Simulation summary

* CdMoTeO6 (P-421m): r²SCAN+rVV10 Cd RMS displacement per axis at 298 K 0.097 angstrom, Mo RMS displacement per axis at 298 K 0.090 angstrom, Te RMS displacement per axis at 298 K 0.084 angstrom, O RMS displacement per axis at 298 K 0.119 angstrom
* BiScO3 (Pnma): r2SCAN meta-GGA Bi RMS displacement per axis at 298 K 0.084 angstrom, Sc RMS displacement per axis at 298 K 0.069 angstrom, O RMS displacement per axis at 298 K 0.091 angstrom
* Zr3Te (I-4): r2SCAN meta-GGA Zr RMS displacement per axis at 298 K 0.079 angstrom, Te RMS displacement per axis at 298 K 0.079 angstrom
* ilmenite NaSbO3 (R-3): r2SCAN meta-GGA Na RMS displacement per axis at 298 K 0.108 angstrom, Sb RMS displacement per axis at 298 K 0.069 angstrom, O RMS displacement per axis at 298 K 0.087 angstrom
* Li2BaBe4O6 (P4/ncc): r2SCAN meta-GGA Li RMS displacement per axis at 298 K 0.107 angstrom, Ba RMS displacement per axis at 298 K 0.078 angstrom, Be RMS displacement per axis at 298 K 0.071 angstrom, O RMS displacement per axis at 298 K 0.074 angstrom
* Ba3Mg2Cu2P4 (P-3m1): r2SCAN meta-GGA Ba RMS displacement per axis at 298 K 0.095 angstrom, Mg RMS displacement per axis at 298 K 0.093 angstrom, Cu RMS displacement per axis at 298 K 0.106 angstrom, P RMS displacement per axis at 298 K 0.088 angstrom
* Ca5N2Se2 (C2/m): r2SCAN meta-GGA Ca RMS displacement per axis at 298 K 0.107 angstrom, N RMS displacement per axis at 298 K 0.099 angstrom, Se RMS displacement per axis at 298 K 0.097 angstrom
* Zr5Ga2C3 (R-3m): r2SCAN meta-GGA Zr RMS displacement per axis at 298 K 0.056 angstrom, Ga RMS displacement per axis at 298 K 0.135 angstrom, C RMS displacement per axis at 298 K 0.065 angstrom
* BaZn5 (Cmcm): r2SCAN meta-GGA Ba RMS displacement per axis at 298 K 0.107 angstrom, Zn RMS displacement per axis at 298 K 0.106 angstrom
* CaMn(BO3)2 (R-3): r²SCAN+U Ca RMS displacement per axis at 298 K 0.080 angstrom, Mn RMS displacement per axis at 298 K 0.057 angstrom, B RMS displacement per axis at 298 K 0.068 angstrom, O RMS displacement per axis at 298 K 0.077 angstrom
* gamma-NaFeO2: r²SCAN+U Na RMS displacement per axis at 298 K 0.137 angstrom, Fe RMS displacement per axis at 298 K 0.087 angstrom, O RMS displacement per axis at 298 K 0.112 angstrom
* BaSiTeO6 (P-31c): r2SCAN meta-GGA Ba RMS displacement per axis at 298 K 0.089 angstrom, Si RMS displacement per axis at 298 K 0.068 angstrom, Te RMS displacement per axis at 298 K 0.062 angstrom, O RMS displacement per axis at 298 K 0.082 angstrom
* Ba4NdMn3O12 (R-3m): r²SCAN+U Ba RMS displacement per axis at 298 K 0.100 angstrom, Nd RMS displacement per axis at 298 K 0.074 angstrom, Mn RMS displacement per axis at 298 K 0.074 angstrom, O RMS displacement per axis at 298 K 0.114 angstrom
* SnGeMoO6 (P42nm): r2SCAN meta-GGA Sn RMS displacement per axis at 298 K 0.054 angstrom, Ge RMS displacement per axis at 298 K 0.055 angstrom, Mo RMS displacement per axis at 298 K 0.052 angstrom, O RMS displacement per axis at 298 K 0.070 angstrom
* Na3Co(CO3)2Cl (Fd-3): r²SCAN+U Na RMS displacement per axis at 298 K 0.120 angstrom, Co RMS displacement per axis at 298 K 0.087 angstrom, C RMS displacement per axis at 298 K 0.084 angstrom, O RMS displacement per axis at 298 K 0.105 angstrom, Cl RMS displacement per axis at 298 K 0.142 angstrom
* BiOF (Pnma): r²SCAN+rVV10 Bi RMS displacement per axis at 298 K 0.083 angstrom, O RMS displacement per axis at 298 K 0.092 angstrom, F RMS displacement per axis at 298 K 0.130 angstrom